## interstitial H near the interface of nitrided SiO2 on Si0.75Ge0.25(110) strained to Si, amorphous SiO2 layer, 0.5 Å away from interface 1, bonded to 1 nitrogen when the charge is +1 and to 1 silicon when it is -1
r2SCAN results
remark: one site in one model; a metastable level in HSE06; the H stays a proton, with its electrons on the stack's own atoms; the same calculation in HSE06 missed its lab check
thermodynamic charge-state transition energy (0/-1) from the valence band top of Si0.75Ge0.25: 0.38 eV